1. CdAl2Se4 in Fd-3m: r2SCAN+rVV10 compression modulus 74 GPa; vs experiment: CdAl2Se4 (defect chalcopyrite, I-4): bulk modulus = 52.1 GPa (second-order Birch-Murnaghan fit, high-pressure X-ray diffraction)
2. columbite-type cadmium metavanadate: r2SCAN+rVV10 compression modulus 141 GPa
3. tetragonal CaZn₇Sn₈As₁₆ in I4̄: r2SCAN compression modulus 59 GPa
4. monoclinic BaSr₄O₅ in C2/m: r2SCAN compression modulus 88 GPa